Compound; Symmetry; Case; Functional; Result; measured
ZrO₂; I4/m, No. 87; -; GGA-PBEsol; "density 4.801 g/cm³; mean distance to the nearest neighbour 1.991 Å; lattice constant a 9.251 Å; lattice constant c 3.984 Å; mean distance from the Zr site to its 4 nearest neighbours 2.029 Å"; ZrO2 (phase not stated): density = 5.68 g/cm³ (powder, 298 K)
Mn₃Ge; Pm3̄n, No. 223; -1% uniaxial deformation along [001]; GGA-PBEsol; "density 8.859 g/cm³; mean distance to the nearest neighbour 2.291 Å; shortest distance from Mn to its first shell of neighbours 2.213 Å; longest distance from Mn to its first shell of neighbours 2.742 Å; mean transverse strain 0.324 %"; -
TiPtSe₄; P2/m, No. 10; -; PBE+D3(BJ); "density 7.465 g/cm³; mean distance to the nearest neighbour 2.539 Å; lattice constant a 5.645 Å; lattice constant b 3.644 Å; lattice constant c 6.046 Å; β of the conventional cell 91.65 °"; -
ordered CaHf₀.₅Zr₀.₅O₃; Fm3̄m, No. 225; -; GGA-PBEsol; "density 5.445 g/cm³; mean distance to the nearest neighbour 2.204 Å; lattice constant a 8.163 Å; mean distance from the Ca site to its 12 nearest neighbours 2.886 Å"; -
GeTiO₄; P4̄m2, No. 115; -; GGA-PBEsol; "density 5.260 g/cm³; mean distance to the nearest neighbour 1.853 Å; lattice constant a 3.298 Å; lattice constant c 5.353 Å; mean distance from the Ti site to its 4 nearest neighbours 1.855 Å"; -
Ba₂TiSnO₆; Fm3̄m, No. 225; (001) in-plane biaxial strain of +1.2%; GGA-PBEsol; "density 6.622 g/cm³; mean distance to the nearest neighbour 2.164 Å; shortest distance from O to its first shell of neighbours 1.954 Å; longest distance from O to its first shell of neighbours 2.100 Å; strain normal to the (001) plane -0.774 %"; -
Cu₂NCl; C2, No. 5; -; GGA-PBEsol; "density 4.587 g/cm³; mean distance to the nearest neighbour 1.932 Å; lattice constant a 4.975 Å; lattice constant b 5.033 Å; lattice constant c 5.364 Å; β of the conventional cell 107.9 °"; -
HfO2; Pca21; -; r²SCAN; "density 10.61 g/cm³; mean distance to the nearest neighbour 2.053 Å; lattice constant a 5.222 Å; lattice constant b 5.009 Å; lattice constant c 5.037 Å; shortest distance from Hf to another atom 2.025 Å"; HfO2 (phase not stated): density = 10.2 g/cm³
ordered Sn₀.₅Si₀.₅O₂; P2₁, No. 4; under an applied pressure of 7.5 GPa; GGA-PBEsol; "density 5.139 g/cm³; mean distance to the nearest neighbour 1.785 Å; longest distance from Si to its first shell of neighbours 1.715 Å; change in volume -22.75 %"; -
ordered Hf₀.₇₅Zr₀.₂₅O₂; Amm2, No. 38; -; r²SCAN; "density 9.370 g/cm³; mean distance to the nearest neighbour 2.062 Å"; -
zinc blende GaN; F4̄3m, No. 216; -; GGA-PBE; "density 5.908 g/cm³; mean distance to the nearest neighbour 1.970 Å; lattice constant a 4.549 Å; mean distance from the Ga site to its 4 nearest neighbours 1.970 Å"; density = 6.02 g/cm³ (zinc blende, 300 K, X-ray density), a = 4.52 Å (3C, 298 K)
Cs2MnCuI6; P-3m1; -; GGA-PBE; "density 4.726 g/cm³; mean distance to the nearest neighbour 3.104 Å; lattice constant a 8.203 Å; lattice constant c 6.909 Å; mean distance from the Cu site to its 6 nearest neighbours 2.860 Å"; -
AuBr; Fm3̄m, No. 225; -; GGA-PBEsol; "density 10.15 g/cm³; mean distance to the nearest neighbour 2.829 Å; lattice constant a 5.658 Å; mean distance from the Au site to its 6 nearest neighbours 2.829 Å"; AuBr (phase not stated): density = 7.9 g/cm³
tetragonal perovskite BaTiO₃; -; -; GGA-PBEsol; "density 6.108 g/cm³; mean distance to the nearest neighbour 2.083 Å; lattice constant a 3.956 Å; mean distance from the Ba site to its 8 nearest neighbours 2.789 Å"; density = 5.9 g/cm³, a = 4.01 Å
TiPdNi₂Ge₄; Pm, No. 6; -; GGA-PBEsol; "density 7.868 g/cm³; mean distance to the nearest neighbour 2.430 Å; lattice constant a 5.574 Å; lattice constant b 3.564 Å; lattice constant c 5.972 Å; β of the conventional cell 90.14 °"; -
SnTe; R3m; -; DFT-LDA; "density 6.749 g/cm³; mean distance to the nearest neighbour 3.111 Å; lattice constant a 4.409 Å; lattice constant c 10.80 Å; mean distance from the Sn site to its 6 nearest neighbours 3.118 Å"; SnTe (Fm-3m): density = 6.45 g/cm³ (298 K)
OsPSb; Pmn2₁, No. 31; -; GGA-PBE; "density 10.35 g/cm³; mean distance to the nearest neighbour 2.446 Å; lattice constant a 3.101 Å; lattice constant b 5.597 Å; lattice constant c 6.339 Å; mean distance from the Sb site to its 4 nearest neighbours 2.678 Å"; -
ordered Cd₂PbS₁.₅Se₁.₅; P3m1, No. 156; -; r²SCAN; "density 5.478 g/cm³; mean distance to the nearest neighbour 2.643 Å; lattice constant a 4.290 Å; lattice constant c 22.77 Å; mean distance from the Pb site to its 4 nearest neighbours 2.905 Å"; -
hcp Rh; P63/mmc; -; GGA-PBE; "density 12.10 g/cm³; mean distance to the nearest neighbour 2.700 Å; lattice constant a 2.726 Å; lattice constant c 4.388 Å; mean distance from the Rh site to its 12 nearest neighbours 2.713 Å"; Rh (Fm-3m): density = 12.41 g/cm³ (at STP)
NbGeO₄; I4̄m2, No. 119; -; DFT-LDA; "density 5.238 g/cm³; mean distance to the nearest neighbour 1.964 Å; lattice constant a 3.841 Å; lattice constant c 9.866 Å; mean distance from the Nb site to its 6 nearest neighbours 1.984 Å"; -
Pd3Bi2Se2; R-3m; -; GGA-PBEsol; "density 10.18 g/cm³; mean distance to the nearest neighbour 2.601 Å; lattice constant a 5.956 Å; lattice constant c 14.26 Å; mean distance from the Se site to its 3 nearest neighbours 2.459 Å"; -
Nb₂WCrN₄; Pmm2, No. 25; -; GGA-PBEsol; "density 10.03 g/cm³; mean distance to the nearest neighbour 2.147 Å"; -
Ge₂NbAsTe₅; P3m1, No. 156; -; rev-vdW-DF2; "density 6.534 g/cm³; mean distance to the nearest neighbour 2.821 Å; lattice constant a 4.007 Å; lattice constant c 17.38 Å; mean distance from the Nb site to its 6 nearest neighbours 2.865 Å"; -
Cu3CS; Pmmm; -; GGA-PBE; "density 6.021 g/cm³; mean distance to the nearest neighbour 2.080 Å; lattice constant a 2.672 Å; lattice constant b 3.823 Å; lattice constant c 6.337 Å; mean distance from the S site to its 6 nearest neighbours 2.570 Å"; -